D022 VNi3 (space group I4/mmm) by LDA → ⟨vF⟩ 2.720 10⁵ m/s
KAg2PO3S (space group Cm) by HSE06 → calculated direct band gap 3.061 eV
GeSi3 (space group Cc), uniaxial strain ∥ [100]: +3%, transverse dimensions constant by PBEsol → density of electronic states g(E) within roughly 0.2 eV on either side of the Fermi level 0.148 states/eV per atom, energy relative to the unstrained structure 7.910 meV atom⁻¹, uniaxial stress (tension positive) 4.481 GPa
Zr2PtS4Se2 (space group P3m1) by HSE06+D3(BJ) (remark: without LO-TO splitting) → ω_max(Γ) 364 cm^-1